First-principles data

| formula | symmetry | method | result |
|---|---|---|---|
| AgFeSe2 | Pna21 | r2SCAN+rVV10 | net magnetic moment μ 0.00 μ_B/atom |
| TaNbN2Cl2 | Pmm2 | r2SCAN+rVV10, for the best-conducting or the mean polarisation | photon energy for an interband contribution of 1 to the imaginary permittivity (light polarized along the best-conducting direction or polarization-averaged) 0.35 eV; energy ħω_pl of the lowest plasma resonance (highest-conductivity or mean polarisation) 2.79 eV |
| CsIn(OH)4 | C2 | hybrid DFT (HSE06) | calculated energy band gap 5.15 eV |
| CaCN2 | R-3m | an independent-particle absorption spectrum (r2SCAN+rVV10, shifted to HSE06's gap) | birefringence value (Δn) at λ = 589 nm 0.603; n(589 nm) 1.87; calculated optical absorption edge minus bandgap 0.84 eV |